DFT results

Calculations on an ultrathin sheet of Pt₃Te₂ (I4/mmm, #139) (layer count 1) with PBE+D3(BJ) yield an E_f of 0.06 eV atom⁻¹.
With PBE+D3(BJ), we obtain for Ni3TeP3Cl3 (R3) an E_f of -0.22 eV atom⁻¹.
With DFT (PBE), we obtain for NiCoSi₂ (Pmn2₁, #31) an E_f of -0.53 eV atom⁻¹.
Calculations on rock-salt TiC (Fm-3m) with vdW-DF2 (remark: doubtful: it includes the strain energy of another functional's geometry) yield an E_f of -0.94 eV atom⁻¹. When it is measured, the formation enthalpy is -184 kJ/mol.
With vdW-DF-C09, we obtain for an ultrathin sheet of InSbSeTe₂ (R3m, #160) (layer count 1) an E_f of -0.19 eV atom⁻¹.
Calculations on NbWS2Te2 (P3m1) with DFT (PBEsol) (remark: doubtful: it includes the strain energy of another functional's geometry) yield an E_f of -0.64 eV atom⁻¹.
With DFT (PBE), we obtain for L10 NiPt (P4/mmm) an E_f of -0.10 eV atom⁻¹. When Pt0.5Ni0.5 (alloy, Fm-3m) is measured, the formation enthalpy is -9.264 kJ/mol (298 K, solid solution, from solid Pt and Ni).
Calculations on TiGeSi (C2/c, #15) with DFT (PBE) (remark: doubtful: it includes the strain energy of another functional's geometry) yield an E_f of -0.46 eV atom⁻¹.
With DFT (PBE), we obtain for Al₆Ga₃In₂ScP₁₂ (P1, #1) (remark: doubtful: it includes the strain energy of another functional's geometry) an E_f of -0.50 eV atom⁻¹.
Calculations on ordered Sn₀.₂Ge₀.₈ (C2/m, #12) with DFT (r2SCAN) yield an E_f of 0.03 eV atom⁻¹.
With DFT (PBEsol), we obtain for KCsSiF₆ (F-43m, #216) an E_f of -3.15 eV atom⁻¹.
With DFT (r2SCAN), we obtain for GeSi₅ (P2₁/m, #11) an E_f of 0.01 eV atom⁻¹.
Calculations on Sb2Te3 (Immm) with DFT (PBEsol) yield an E_f of -0.01 eV atom⁻¹. As measured, Sb2Te3 (rhombohedral, R-3m) has a formation enthalpy of -56.5 kJ/mol (298 K).
With DFT (PBE), we obtain for YbBaPBr (R3m, #160) an E_f of -1.59 eV atom⁻¹.
Calculations on GaInO₃ (R-3, #148) with DFT-LDA (remark: doubtful: it includes the strain energy of another functional's geometry) yield an E_f of -1.95 eV atom⁻¹.
With RPBE, we obtain for HgCo₂Ti (Fm-3m, #225) (remark: doubtful: it includes the strain energy of another functional's geometry) an E_f of -0.08 eV atom⁻¹.
With PET-OMat-S (machine-learned potential), we obtain for Ga3AlN4 (C2/m) an E_f of -0.33 eV atom⁻¹.
With DFT-LDA, we obtain for Al₃AsN₂ (Cmc2₁, #36) (remark: doubtful: it includes the strain energy of another functional's geometry) an E_f of -1.26 eV atom⁻¹.
Calculations on Sn4S5TeSe2 (Cm) with DFT (PBE) (remark: doubtful: it includes the strain energy of another functional's geometry) yield an E_f of -0.23 eV atom⁻¹.
Calculations on NiPt₃Si₄ (Pm, #6) with DFT (PBE) (remark: doubtful: it includes the strain energy of another functional's geometry) yield an E_f of -0.59 eV atom⁻¹.
With DFT (PBEsol), we obtain for Zn₃SSe₂ (Cmc2₁, #36) an E_f of -0.71 eV atom⁻¹.
Calculations on Ag₁₀SbPS₈ (Cm, #8) with DFT-LDA (remark: doubtful: it includes the strain energy of another functional's geometry) yield an E_f of -0.12 eV atom⁻¹.
Calculations on a sheet of Sc4SeTe2S3 with DFT (PBE) yield an E_f of -1.45 eV atom⁻¹.
With DFT-LDA, we obtain for ordered Ta₀.₅Nb₁.₅O₅ (Pm, #6) (remark: doubtful: it includes the strain energy of another functional's geometry) an E_f of -2.96 eV atom⁻¹.